crystal & space group & case & functional & remark & result \\
\hline
o-HfO$_2$ & Pca2$_1$ & H at an interstitial site (H$_{i}$), charge 0, spin 1/2, about C1 symmetry, nucleus: Hf with 7 O at 2.04 to 2.32 Å and 1 H at 2.30 Å, 2.3 Å from the atom with the most spin & HSE06 & hardly checked against measurements for such a metal; this charge is never the stable one; the electron may be partly the host's own; the orbital term is left out, and may be large; the isotropic part lacks core polarization & ¹⁷⁷Hf A-tensor eigenvalue of smallest magnitude -4.31 MHz; ¹⁷⁷Hf HFC principal value A$_{ii}$ (second largest in magnitude) -11.1 MHz; largest-magnitude principal value of the ¹⁷⁷Hf hyperfine tensor -12.3 MHz \\
adsorbate-free Si(001)-(2×1) & - & reaction SiH3Cl(g) → SiH2Cl* + H* (dissociative adsorption; SiH2Cl goes to the Ge atom and H to the Si atom) at neighbouring atoms of two dimers in one row (bare Si and bare Ge), 2.36 nm² supercell & r2SCAN+rVV10 & a state with two lone dangling bonds may have a lower, spin-polarized form & r(Si-Ge), bond formed, in the product geometry 2.37 Å; r(H-Si), bond formed, in the product geometry 1.49 Å \\
amorphous InGaZnO4 with 6.9 OH per nm² & - & etch step *In + *OH + HF(g) → *In-F + H2O(g) (HF turning OH into H2O, with its F going to In), 1.16 nm² cell & r2SCAN+rVV10 & one patch of a glass that a learned potential made; the surface is metastable, as it has a lower form & r(In–F) for the newly formed bond, product 2.02 Å \\
HfB2 & P6/mmm & slip by 1/3[2-1-10] on (01-11), between atomic planes 1.43 Å apart & RPBE on r2SCAN geometries & not checked against measurements & unstable stacking fault energy γ$_{usf}$ with relaxation only normal to the slip plane 3870 mJ/m² \\
gas-phase SiH$_4$ activation by Rh(acac)(cod) leading to the oxidative addition product RhH(SiH$_3$)(acac)(cod) & - & acac: acetylacetonate, cod: 1,5-cyclooctadiene & transition-state theory with Eckart tunneling on r2SCAN-D4//ωB97X-D3(BJ) & the same calculation in ωB97M-V missed its lab check on rates; may be far slower at low pressure & base-10 logarithm of the limiting high-pressure rate constant k$_∞$ in cm³ molecule⁻¹ s⁻¹ at 100 °C -17.3; base-10 logarithm of the limiting high-pressure rate constant k$_∞$ in cm³ molecule⁻¹ s⁻¹ at 200 °C -16.5; base-10 logarithm of the limiting high-pressure rate constant k$_∞$ in cm³ molecule⁻¹ s⁻¹ at 300 °C -16.0; base-10 logarithm of the limiting high-pressure rate constant k$_∞$ in cm³ molecule⁻¹ s⁻¹ at 400 °C -15.6 \\
CuAl$_2$ intermetallic & I4/mcm & substitutional Ta on the Al site (TaAl) & RPBE on r2SCAN geometries & not checked against measurements & dissolution energy of Ta with elemental bulk Ta and Al as reference states 0.52 eV \\
pristine RuAl (110) facet & - & O atom (in CO; bonded to C) of reacted COS (split into CO (on Ru) and S (on Al and Ru)), surface concentration Γ = 1.00 nm⁻² & PBEsol ΔSCF on r2SCAN+rVV10 geometries & not checked against measurements; other products may be lower & O 1s core-electron binding energy shift (ΔCEBE) relative to O bound to C in an isolated COS molecule once the adsorbate-free substrate's work function is added -3.82 eV \\
F⁻ coordination to aqueous [RuF(H2O)5]²⁺ forming [RuF2(H2O)4]⁺ and releasing H2O & - & - & ωB97M-V/C-PCM//B3LYP-D4 with no outer waters & the same calculation in ωB97M-V/SMD missed its lab check & log10 K$_{assoc}$ at T = 25 °C 23.2 \\